Simulation summary

- gas-phase reaction Ni(PMe3)4 → Ni(PMe3)3 + PMe3: PBE0-D3(BJ) interatomic distance from nickel to the phosphorus atom of the leaving ligand in the reactant 2.123 Å, Σ(Wiberg-Mayer bond orders) to the leaving ligand 0.44, relaxed bond stiffness (inverse compliance) of the bond being cleaved 166 N/m, q<sub>Bader</sub>(LG), reactant (LG = leaving group) 0.04 e, bond snapping energy (electronic, unrelaxed fragments) 194 kJ mol⁻¹